Simulation summary

## (11-20) In3Pd2 surface (space group P-3m1, #164), d_slab = 6.8 Å
HSE06 hybrid DFT results
calculated band gap: 0.00 eV